| compound | theory | remark | activation barrier of the forward step, referenced to the local minimum just before the saddle point [eV] | reverse barrier from the local minimum just after the transition state [eV] |
|---|---|---|---|---|
| C–F bond cleavage in chemisorbed CF, leaving C and F adatoms on Pt(111) | non-spin-polarized r²SCAN+rVV10//rev-vdW-DF2 | the same calculation in rev-vdW-DF2 missed its lab check; these minima needn't be the lowest | 1.773 | 0.429 |